Q: What does GGA-PBEsol give for Ca₂SrBr₆ [No. 189]?
A: The enthalpy of formation is -2.16 eV/atom.

Task: estimate the PBEsol on HSE06 bands+SOC result for ScGaAlN3 [I4mm] (+1.6% uniaxial strain along [001]).
Answer: isotropically averaged electron mobility μ_e at 300 K 252.1 cm²/(V s), electron mobility μ_e in the loading direction at T = 300 K 0.974 cm²/(V s), μ_n (⊥ stress, avg., 300 K) 377.7 cm²/(V s), isotropically averaged hole mobility (T = 300 K) 189.5 cm²/(V s), longitudinal hole mobility μ_h (along the stress, T = 300 K) 72.12 cm²/(V s) and average hole mobility perpendicular to the stress at 300 K 248.2 cm²/(V s)